{"formula": "ReTe2Cl12", "sg": "P-1", "case": "-2.4% uniaxial deformation along [001]", "xc": "r2SCAN+rVV10", "largest single-site spin moment (m_max) [Bohr magnetons]": 2.393, "strain energy [meV per atom]": 1.576, "uniaxial tensile stress (negative in compression) [GPa]": -0.674}
{"formula": "CoCu4In7", "sg": "Cmm2", "xc": "r²SCAN", "atomic volume [Å^3/atom]": 19.0}